Calculations on the 237Np Mössbauer spectrum of ZrNp2Rb3Se6 in C2/m with r2SCAN+rVV10 yield a Np isomer shift relative to NpAl2 of 23 mm/s.
With r2SCAN, we obtain for the 237Np Mössbauer spectrum of NpRbSbO6 in Imma a Np isomer shift relative to NpAl2 of -62 mm/s.
Calculations on the 237Np Mössbauer spectrum of NpScSr2O6 in P2_1/c with r2SCAN yield a Np isomer shift relative to NpAl2 of -40 mm/s.
Calculations on the 237Np Mössbauer spectrum of NpAc2K3S6 in C2/m with r2SCAN+rVV10 yield a Np isomer shift relative to NpAl2 of 24 mm/s.
With r2SCAN, we obtain for the 237Np Mössbauer spectrum of NpRb2I2Br4 in I4/mmm a Np isomer shift relative to NpAl2 of -2 mm/s.
With r2SCAN, we obtain for the 237Np Mössbauer spectrum of Np2CuLiO2Se2 in P-4m2 a Np isomer shift relative to NpAl2 of 24 mm/s.
Calculations on the 237Np Mössbauer spectrum of NpHf2Se6 in C2/m with r2SCAN+rVV10 yield a Np isomer shift relative to NpAl2 of -1 mm/s.
With r2SCAN+rVV10, we obtain for the 237Np Mössbauer spectrum of NpAg3Cl8 in R-3m a Np isomer shift relative to NpAl2 of -6 mm/s.
Calculations on the 237Np Mössbauer spectrum of NpAuAg2Cl8 in P-1 with r2SCAN yield a Np isomer shift relative to NpAl2 of -4 mm/s.
Calculations on the 237Np Mössbauer spectrum of Np2CeSr3N6 in C2/m with r2SCAN yield a Np isomer shift relative to NpAl2 of -11 mm/s.
Calculations on the 237Np Mössbauer spectrum of Np2CdMgO8 in Cmmm with r2SCAN yield a Np isomer shift relative to NpAl2 of -56 mm/s.
With r2SCAN, we obtain for the 237Np Mössbauer spectrum of HgInNpI6 in P312 a Np isomer shift relative to NpAl2 of 27 mm/s.
Calculations on the 237Np Mössbauer spectrum of Np2NaCs3Te6 in C2/m with r2SCAN+rVV10 yield a Np isomer shift relative to NpAl2 of 4 mm/s.
Calculations on the 237Np Mössbauer spectrum of NpSc2K2Se6 in C2/m with r2SCAN+rVV10 yield a Np isomer shift relative to NpAl2 of -2 mm/s.
Calculations on the 237Np Mössbauer spectrum of RbNpP2O8 in C2/m with r2SCAN yield a Np isomer shift relative to NpAl2 of -36 mm/s.
Calculations on the 237Np Mössbauer spectrum of AgHg2NpO6 in P-1 with r2SCAN+rVV10 yield a Np isomer shift relative to NpAl2 of -76 mm/s.
Calculations on the 237Np Mössbauer spectrum of NpNiAg2O6 in R-3 with r2SCAN yield a Np isomer shift relative to NpAl2 of -76 mm/s.
Calculations on the 237Np Mössbauer spectrum of SrNpIrO6 in P-31c with r2SCAN yield a Np isomer shift relative to NpAl2 of -55 mm/s.
With r2SCAN, we obtain for the 237Np Mössbauer spectrum of NpEu2SrO6 in C2/m a Np isomer shift relative to NpAl2 of -40 mm/s.
Calculations on the 237Np Mössbauer spectrum of Rh2NpSi2 in I4/mmm with r2SCAN yield a Np isomer shift relative to NpAl2 of 12 mm/s.
Calculations on the 237Np Mössbauer spectrum of NpNaI6 in R-3 with r2SCAN yield a Np isomer shift relative to NpAl2 of -5 mm/s.
With r2SCAN, we obtain for the 237Np Mössbauer spectrum of KCa2NpO6 in R3 a Np isomer shift relative to NpAl2 of -83 mm/s, an eQV_zz(Np) of 18.40 mm/s, a V_zz at the Np nucleus of 9.40 ×10²¹ V/m² and a (V_xx − V_yy)/V_zz at the Np site of 0.00.
With r2SCAN+rVV10, we obtain for the 237Np Mössbauer spectrum of Np2YK3Te6 in C2/m a Np isomer shift relative to NpAl2 of 25 mm/s.
With r2SCAN, we obtain for the 237Np Mössbauer spectrum of K3NpO6H2 in Pccn a Np isomer shift relative to NpAl2 of -79 mm/s, an eQV_zz(Np) of -127.68 mm/s, a V_zz at the Np nucleus of -65.3 ×10²¹ V/m² and a (V_xx − V_yy)/V_zz at the Np site of 0.16.